## Hf4NiZn in Cmmm
HSE results
density of states within about 0.2 eV of the Fermi energy: 0.327 states/eV per atom

## tetragonal La3MgN in P4/mmm, in the La3ZnN lattice
TM results
density of states within about 0.2 eV of the Fermi energy: 0.802 states/eV per atom

## Sc2TeSe in P-6m2, +1.5% uniaxial strain along [0001]
HSEsol results
density of states within about 0.2 eV of the Fermi energy: 0.513 states/eV per atom
mean Fermi velocity ⟨vF⟩: 3.531 10⁵ m/s

## trigonal Al3CoCuNi in P3m1, +1.6% biaxial strain in (11-20), no Poisson relaxation
MS-PBEl results
density of states within about 0.2 eV of the Fermi energy: 0.417 states/eV per atom

## tetragonal Rh2Ru4TaTi in P4/mmm
HSE results
density of states within about 0.2 eV of the Fermi energy: 0.842 states/eV per atom

## tetragonal MgPt2ScSr in I-4m2
LDA+SOC results
density of states within about 0.2 eV of the Fermi energy: 0.464 states/eV per atom

## Ti4V2C3 in P31m
SCAN results
density of states within about 0.2 eV of the Fermi energy: 1.010 states/eV per atom

## FeNiP in P-62m
vdW-DF-C09 results
density of states within about 0.2 eV of the Fermi energy: 0.708 states/eV per atom
spin polarization near the Fermi level: -65.63 %
highest spin magnetic moment among all atomic sites: 1.444 μ_B

## cubic SnTi6Zn in Pm-3, in the Ti6ZnGa lattice
HSEsol results
density of states within about 0.2 eV of the Fermi energy: 0.698 states/eV per atom

## Al4Sb3Se in Pmm2, on the lattice of Sc4Sb3Se
r²SCAN results
density of states within about 0.2 eV of the Fermi energy: 0.359 states/eV per atom

## NbFe4Pd in F-43m
OFR2 results
density of states within about 0.2 eV of the Fermi energy: 0.962 states/eV per atom
spin polarization near the Fermi level: -42.44 %
highest spin magnetic moment among all atomic sites: 1.900 μ_B

## orthorhombic B2Os in Pmmn, -1% equibiaxial strain in (001)
rMS-RPBEl results
density of states within about 0.2 eV of the Fermi energy: 0.194 states/eV per atom
E_strained − E_unstrained: 4.158 meV/atom
direction-averaged in-plane stress σip (positive for tension): -7.285 GPa

## rhombohedral GeSc2Si3 in R-3m, in the Sc2Al3Ge lattice
GGA-PBEsol results
remark: doubtful
density of states within about 0.2 eV of the Fermi energy: 0.905 states/eV per atom

## tetragonal GeMoTi in P4/nmm
mBEEF results
density of states within about 0.2 eV of the Fermi energy: 0.696 states/eV per atom

## trigonal Al2Ni3Sn in P-3m1
GGA-PBEsol results
density of states within about 0.2 eV of the Fermi energy: 0.320 states/eV per atom
arithmetic mean of the Voigt and Reuss shear moduli: 49.47 GPa
Young's modulus (Voigt–Reuss–Hill average): 134.6 GPa
second-order elastic constant C11: 262.0 GPa
second-order elastic constant C12: 121.3 GPa
second-order elastic constant C13: 117.0 GPa

## tetragonal Ge2W in I4/mmm, -2% equibiaxial strain in (001)
WC+SOC results
density of states within about 0.2 eV of the Fermi energy: 0.304 states/eV per atom
mean Fermi velocity ⟨vF⟩: 4.754 10⁵ m/s

## tetragonal Sc3TiZn4 in P4/mmm
r²SCAN results
density of states within about 0.2 eV of the Fermi energy: 0.804 states/eV per atom

## orthorhombic NiO2Sb in C2221, uniaxial strain ∥ [100]: +1%
GGA-PBEsol results
density of states within about 0.2 eV of the Fermi energy: 0.192 states/eV per atom
spin polarization near the Fermi level: -72.35 %
highest spin magnetic moment among all atomic sites: 0.924 μ_B
E_strained − E_unstrained: 0.370 meV/atom
uniaxial stress σ (positive in tension): 0.897 GPa

## Zr5Nb3 in P4/mmm
WC results
density of states within about 0.2 eV of the Fermi energy: 1.819 states/eV per atom

## Ta5Pt in Cmmm
HSE results
density of states within about 0.2 eV of the Fermi energy: 0.490 states/eV per atom

## Ti2VMo2 in R-3m
SCAN+rVV10 results
density of states within about 0.2 eV of the Fermi energy: 1.228 states/eV per atom

## MnGa in P213, on the lattice of MnSi
r²SCAN results
density of states within about 0.2 eV of the Fermi energy: 0.630 states/eV per atom
spin polarization near the Fermi level: -19.28 %
highest spin magnetic moment among all atomic sites: 2.816 μ_B

## rhombohedral Ge2Mg in R-3m
TM results
density of states within about 0.2 eV of the Fermi energy: 0.258 states/eV per atom
mean Fermi velocity ⟨vF⟩: 7.781 10⁵ m/s

## rhombohedral O3V2, +2% biaxial strain in (11-20), no Poisson relaxation
GGA-PBEsol results
density of states within about 0.2 eV of the Fermi energy: 0.306 states/eV per atom
spin polarization near the Fermi level: 23.87 %
highest spin magnetic moment among all atomic sites: 0.894 μ_B
E_strained − E_unstrained: 13.51 meV/atom
direction-averaged in-plane stress σip (positive for tension): 11.00 GPa
experiment: unstrained O3V2 (R-3c): ordered moment = 1.2 μB (for V)

## hexagonal PZn2Zr6 in P-62m
r2SCAN+D3(BJ) results
density of states within about 0.2 eV of the Fermi energy: 1.187 states/eV per atom

## L12 HfPt3 in Pm-3m, -0.75% equibiaxial strain in (001)
DFT-LDA results
density of states within about 0.2 eV of the Fermi energy: 0.080 states/eV per atom
E_strained − E_unstrained: 2.269 meV/atom
direction-averaged in-plane stress σip (positive for tension): -3.213 GPa

## orthorhombic CaGe2Sc in Amm2, in the YScGe2 lattice
HSE results
density of states within about 0.2 eV of the Fermi energy: 0.459 states/eV per atom
mean Fermi velocity ⟨vF⟩: 4.515 10⁵ m/s

## cubic CoMo3 in Pm-3n, in the Mo3Al lattice
DFT-LDA results
density of states within about 0.2 eV of the Fermi energy: 1.243 states/eV per atom
spin polarization near the Fermi level: -25.06 %
highest spin magnetic moment among all atomic sites: 1.081 μ_B

## orthorhombic Hf2IrSi2 in Immm
HSE results
density of states within about 0.2 eV of the Fermi energy: 0.378 states/eV per atom
arithmetic mean of the Voigt and Reuss shear moduli: 116.1 GPa
Young's modulus (Voigt–Reuss–Hill average): 291.3 GPa
ν (Hill average): 0.254
longitudinal sound speed in the polycrystalline material: 5.336 km s⁻¹
polycrystalline transverse sound velocity: 3.063 km s⁻¹

## YCu2Ge2 in I4/mmm
DFT-LDA results
density of states within about 0.2 eV of the Fermi energy: 0.234 states/eV per atom

## Zr2As in I4/mmm, -1% uniaxial strain along [001]
GGA-PBEsol results
density of states within about 0.2 eV of the Fermi energy: 0.592 states/eV per atom
E_strained − E_unstrained: 1.240 meV/atom
uniaxial stress σ (positive in tension): -2.307 GPa

## rhombohedral SSc2Te in R3m, -2% equibiaxial strain in (11-20)
GGA-PBEsol results
remark: doubtful: the average over energy may be far from the value at the Fermi level itself, and can even change the other way
density of states within about 0.2 eV of the Fermi energy: 0.182 states/eV per atom